Simulation summary

r2SCAN+rVV10 predicts that Ti₂BiSbAs₂ in Cm has a density of states within about 0.4 eV of the Fermi level of 0.323 states/eV per atom and an energy of mixing from Ti2BiSb3 and Ti2BiAs3 in the Fmm2 structure of 9.206 meV/atom.
r²SCAN predicts that MnReIr₁₀ in C2/m has a density of states within about 0.4 eV of the Fermi level of 0.807 states/eV per atom, a spin polarisation near the Fermi level of 19.38 %, a highest zone-centre vibration of the computed cell of 236.7 cm⁻¹, a largest spin moment on one atom of 3.542 μB and an energy of mixing from MnIr5 and ReIr5 in the Cmmm structure of -6.927 meV/atom.
SG4 predicts that YRhNiIn in Imm2 has a density of states within about 0.4 eV of the Fermi level of 0.680 states/eV per atom.
rev-vdW-DF2 predicts that ordered Hf₀.₂₅Zr₀.₂₅Ti₀.₅TaGe in Amm2 (at 8 gigapascals) has a density of states within about 0.4 eV of the Fermi level of 0.536 states/eV per atom.
WC predicts that HfZrMoN₃ in P6₃mc has a density of states within about 0.4 eV of the Fermi level of 0.467 states/eV per atom.
PBEsol gives Ba₂Ga₃Si in P6/mmm (-3% (11-20) biaxial strain, out-of-plane dimension fixed) a density of states within about 0.4 eV of the Fermi level of 0.524 states/eV per atom, an energy relative to the unstrained cell of 18.28 meV/atom and a mean in-plane stress, positive in tension of -3.951 GPa.
r2SCAN-L gives ordered Ti₃RuZn₀.₅Cd₁.₅ in I4mm a density of states within about 0.4 eV of the Fermi level of 0.853 states/eV per atom.
r²SCAN gives Ni3Cu2Ga in P2/m a density of states within about 0.4 eV of the Fermi level of 0.659 states/eV per atom.
HSE06+D3(BJ) predicts that ordered Ta₀.₂₅Nb₀.₇₅S₂ in R3m has a density of states within about 0.4 eV of the Fermi level of 0.442 states/eV per atom.
HSE06 gives Ta2NbPt3Al6 in Cmmm a density of states within about 0.4 eV of the Fermi level of 0.358 states/eV per atom and a highest zone-centre vibration of the computed cell of 346.3 cm⁻¹.
LDA gives Fe₂Pd₃Zn in P4/mmm a density of states within about 0.4 eV of the Fermi level of 0.708 states/eV per atom, a spin polarisation near the Fermi level of -55.71 % and a largest spin moment on one atom of 2.900 μB.
HSE06 predicts that Zr2VC3 in P4/mmm has a density of states within about 0.4 eV of the Fermi level of 0.284 states/eV per atom.
LDA gives TaNb₂P₅ in Cmc2₁ a density of states within about 0.4 eV of the Fermi level of 0.453 states/eV per atom.
HSEsol gives Nb₂MoRu₉ in P-3m1 a density of states within about 0.4 eV of the Fermi level of 0.806 states/eV per atom and a highest zone-centre vibration of the computed cell of 231.7 cm⁻¹.
WC gives LuMg₅Pd₃Zn₃ in Imm2 a density of states within about 0.4 eV of the Fermi level of 0.369 states/eV per atom.
HISS gives Co3RhFe2Ga2 in Fmmm a density of states within about 0.4 eV of the Fermi level of 0.211 states/eV per atom, a spin polarisation near the Fermi level of -7.92 %, a highest zone-centre vibration of the computed cell of 288.8 cm⁻¹, a largest spin moment on one atom of 3.358 μB and an energy of mixing from Co2FeGa and Rh2FeGa in the P4/mmm structure of -39.98 meV/atom.
MS-B86bl predicts that ordered Ba₀.₅Ca₀.₅Mo₂O₄ in Amm2 (+1.2% uniaxial strain parallel to [001]) has a density of states within about 0.4 eV of the Fermi level of 0.306 states/eV per atom.
LDA (VWN) gives TiMo₃ in Immm a density of states within about 0.4 eV of the Fermi level of 0.801 states/eV per atom.
PBEsol gives RhIn2 in I4/mcm a density of states within about 0.4 eV of the Fermi level of 0.504 states/eV per atom, a shear modulus (Hill average) of 42.25 GPa, a Young's modulus (Hill average) of 110.1 GPa, an elastic constant C11 of 137.4 GPa, an elastic constant C12 of 96.95 GPa and an elastic constant C13 of 54.04 GPa.
optB86b-vdW predicts that CoPd₃Si₈ in Cmmm (keeping the CoNi₃Si₈ lattice) has a density of states within about 0.4 eV of the Fermi level of 0.156 states/eV per atom.
optB88-vdW gives ordered Ba₀.₅Ca₀.₅N₂ in C2 a density of states within about 0.4 eV of the Fermi level of 0.494 states/eV per atom.
LDA predicts that Fe₆Sn₃SiGe₂ in Immm has a density of states within about 0.4 eV of the Fermi level of 0.751 states/eV per atom and an energy of mixing from Fe2SnGe and Fe2SnSi in the Fm-3m structure of 3.842 meV/atom.
optB86b-vdW gives Ni₃Ag₂AuIn₆ in R-3 a density of states within about 0.4 eV of the Fermi level of 0.477 states/eV per atom.
PBEsol predicts that Nb₆RhPt in Pm-3 has a density of states within about 0.4 eV of the Fermi level of 0.988 states/eV per atom, a shear modulus (Hill average) of 89.64 GPa, a Young's modulus (Hill average) of 237.1 GPa, a highest zone-centre vibration of the computed cell of 273.0 cm⁻¹, an energy of mixing from Nb3Pt and Nb3Rh in the Pm-3n structure of -2.099 meV/atom and a Poisson's ratio (Hill average) of 0.322.
LDA predicts that BaSr₂MgO in P4/mmm has a density of states within about 0.4 eV of the Fermi level of 0.701 states/eV per atom and a highest zone-centre vibration of the computed cell of 217.8 cm⁻¹.
r²SCAN gives Ti₃MnAu₈ in Immm a density of states within about 0.4 eV of the Fermi level of 0.432 states/eV per atom, a spin polarisation near the Fermi level of 27.98 %, a highest zone-centre vibration of the computed cell of 236.3 cm⁻¹, a largest spin moment on one atom of 4.377 μB and an energy of mixing from MnAu2 and TiAu2 in the I4/mmm structure of -4.578 meV/atom.
AM05 gives ScIrRhGa in I-4m2 a density of states within about 0.4 eV of the Fermi level of 0.254 states/eV per atom.
r²SCAN gives Cu₂ZrTe₃ in C2/m (at 6 gigapascals) a density of states within about 0.4 eV of the Fermi level of 0.117 states/eV per atom.
BLYP predicts that Ir₆Zn₃ZrAl₂ in Immm has a density of states within about 0.4 eV of the Fermi level of 0.263 states/eV per atom and an energy of mixing from Ir2ZnAl and Ir2ZnZr in the Fm-3m structure of -10.93 meV/atom.
PBEsol predicts that L12 PtNi₃ has a density of states within about 0.4 eV of the Fermi level of 1.505 states/eV per atom, a spin polarisation near the Fermi level of -50.60 % and a largest spin moment on one atom of 0.704 μB.
optB88-vdW predicts that Pd₅Pb₇ in I4mm has a density of states within about 0.4 eV of the Fermi level of 0.470 states/eV per atom.
PBEsol gives NbAl₅ in R-3c a density of states within about 0.4 eV of the Fermi level of 0.321 states/eV per atom, a shear modulus (Hill average) of 87.04 GPa, a Young's modulus (Hill average) of 207.3 GPa, an elastic constant C11 of 201.9 GPa, an elastic constant C12 of 51.84 GPa and an elastic constant C13 of 59.35 GPa.